Within DFT (PBEsol), rubidium nickel chloride (P63/mmc, #194) (-3% equibiaxial strain in (0001)) is found to have a perpendicular strain ε⊥ along the (0001) normal of 1.034 %.
14H-silicon carbide (-1.2% equibiaxial strain in (0001)) was studied in DFT (PBEsol), where its perpendicular strain ε⊥ along the (0001) normal equals 0.276 %.
hafnium tungsten carbide (Hf4WC5) (R-3m, #166) (-1% equibiaxial strain in (0001)) was studied in DFT (PBEsol), where its perpendicular strain ε⊥ along the (0001) normal equals 0.619 %.
Within DFT (PBE), Ta5Al2C3 (R-3m) (-1% biaxial strain in the (0001) plane) is found to have a perpendicular strain ε⊥ along the (0001) normal of 0.690 %.
Within rev-vdW-DF2, lead zinc sulfide (PbZnS2) (R-3m, #166) (-1.5% equibiaxial strain in (0001)) is found to have a perpendicular strain ε⊥ along the (0001) normal of 1.812 %.
Within DFT (PBEsol), wurtzite zinc(II) oxide (-1.5% equibiaxial strain in (0001)) is found to have a perpendicular strain ε⊥ along the (0001) normal of 1.510 %.
Within DFT (PBE), Al2AsSb (R3m, #160) (-0.8% equibiaxial strain in (0001)) is found to have a perpendicular strain ε⊥ along the (0001) normal of 0.405 %.
Within DFT (PBE), lithium zirconium tungsten oxide (Li2ZrWO6) (R3, #146) (-1.5% equibiaxial strain in (0001)) is found to have a perpendicular strain ε⊥ along the (0001) normal of 0.970 %.
MoW3Se6Te2 (P3m1, #156) (+0.75% equibiaxial strain in (0001)) was studied in PBE+D3(BJ), where its perpendicular strain ε⊥ along the (0001) normal equals -0.302 %.
boron nitride (P-6m2, #187) (+1.6% equibiaxial strain in (0001)) was studied in rev-vdW-DF2, where its perpendicular strain ε⊥ along the (0001) normal equals 0.045 %.
Within DFT (PBE), wurtzite ZnSe (P63mc) (+1.5% biaxial strain in the (0001) plane) is found to have a perpendicular strain ε⊥ along the (0001) normal of -0.796 %.
rhombohedral perovskite lanthanum aluminum oxide (+1% equibiaxial strain in (0001)) was studied in DFT-LDA, where its perpendicular strain ε⊥ along the (0001) normal equals -0.466 %.
Within DFT (PBE), mercury zinc telluride (HgZnTe2) (P3m1, #156) (-0.75% equibiaxial strain in (0001)) is found to have a perpendicular strain ε⊥ along the (0001) normal of 0.450 %.
selenium (P3121, #152) (+4.5% equibiaxial strain in (0001)) was studied in PBE+D3(BJ), where its perpendicular strain ε⊥ along the (0001) normal equals -2.187 %.
hexagonal FeSe (P63/mmc) (-1.5% biaxial strain in the (0001) plane) was studied in DFT (PBE), where its perpendicular strain ε⊥ along the (0001) normal equals 1.024 %.
MoSeTe (P-6m2, #187) (-2% equibiaxial strain in (0001)) was studied in rev-vdW-DF2, where its perpendicular strain ε⊥ along the (0001) normal equals 1.017 %.
Within r2SCAN meta-GGA, hafnium tantalum tungsten carbide (HfTa4W2C7) (R3m, #160) (+1.5% equibiaxial strain in (0001)) is found to have a perpendicular strain ε⊥ along the (0001) normal of -1.259 %.
Al4In2N5P (P3m1, #156) (-1% equibiaxial strain in (0001)) was studied in DFT (PBEsol), where its perpendicular strain ε⊥ along the (0001) normal equals 0.691 %.
PrTiO3 (R-3c) (-1% biaxial strain in the (0001) plane) was studied in DFT (PBE), where its perpendicular strain ε⊥ along the (0001) normal equals 0.940 %.
Within DFT (PBE), hcp titanium (+0.5% equibiaxial strain in (0001)) is found to have a perpendicular strain ε⊥ along the (0001) normal of -0.431 %.
titanium chromium aluminum carbide (TiCrAlC) (P-3m1, #164) (-1% equibiaxial strain in (0001)) was studied in DFT (PBE), where its perpendicular strain ε⊥ along the (0001) normal equals 0.632 %.
Within DFT (PBEsol), lithium hafnium molybdenum oxide (Li2HfMoO6) (R3, #146) (+1.6% equibiaxial strain in (0001)) is found to have a perpendicular strain ε⊥ along the (0001) normal of -0.286 %.
Within DFT (PBEsol), CeC3O6H3 (R3m, #160) (-1% equibiaxial strain in (0001)) is found to have a perpendicular strain ε⊥ along the (0001) normal of 0.882 %.
Within rev-vdW-DF2, GeBi2Sb2Te7 (P3m1) (-1% biaxial strain in the (0001) plane) is found to have a perpendicular strain ε⊥ along the (0001) normal of 1.072 %.
strontium calcium cadmium antimonide (SrCaCd4Sb4) (P-3m1, #164) (-1% equibiaxial strain in (0001)) was studied in DFT (PBEsol), where its perpendicular strain ε⊥ along the (0001) normal equals 0.769 %.
NbSiC2 (P3m1, #156) (+0.8% equibiaxial strain in (0001)) was studied in DFT (PBE), where its perpendicular strain ε⊥ along the (0001) normal equals -0.506 %.
WMoAl10 intermetallic (P312, #149) (-2% equibiaxial strain in (0001)) was studied in DFT (PBE), where its perpendicular strain ε⊥ along the (0001) normal equals 0.842 %.
Within PBE+D3(BJ), TaMoS4 (P-6m2) (+1.5% biaxial strain in the (0001) plane) is found to have a perpendicular strain ε⊥ along the (0001) normal of -0.356 %.
TiMg2GeO6 (R3, #146) (+1% equibiaxial strain in (0001)) was studied in DFT (PBE), where its perpendicular strain ε⊥ along the (0001) normal equals -0.604 %.
Within r2SCAN meta-GGA, indium gallium arsenide (In3GaAs4) (R3m, #160) (-0.8% equibiaxial strain in (0001)) is found to have a perpendicular strain ε⊥ along the (0001) normal of 0.448 %.
Within r2SCAN meta-GGA, Al2PAs (P3m1, #156) (+1.5% equibiaxial strain in (0001)) is found to have a perpendicular strain ε⊥ along the (0001) normal of -0.721 %.
Within PBE+D3(BJ), molybdenum rhenium sulfide (Mo3ReS8) (P-6m2, #187) (-3% equibiaxial strain in (0001)) is found to have a perpendicular strain ε⊥ along the (0001) normal of 1.843 %.